1. tetragonal BaMg2Ge2 in I4/mmm: TASK average DOS within approximately ±0.4 eV of the Fermi level 0.132 states/eV per atom